Calculated properties

ZnSe (I-4m2) (under -1% of biaxial strain in the (001) plane) was studied in HSE06@PBE, where its calculated widest gap near the Fermi level equals 2.127 eV and its calculated gap between filled and empty levels equals 2.127 eV. As measured, unstrained ZnSe (cubic (Td)) has a band gap of 2.82 eV (single crystal, direct).
Ge5Si3 (P1) was studied in r2SCAN+rVV10, where its calculated widest gap near the Fermi level equals 0.764 eV and its calculated gap between filled and empty levels equals 0.764 eV.
monoclinic SnSi2C3 (Cm) was studied in r2SCAN+D3(BJ), where its calculated widest gap near the Fermi level equals 1.202 eV and its calculated gap between filled and empty levels equals 1.202 eV.
Within HSE06, monoclinic SnCa2P2Cl2 (Pm) is found to have a calculated widest gap near the Fermi level of 0.996 eV and a calculated gap between filled and empty levels of 0.996 eV.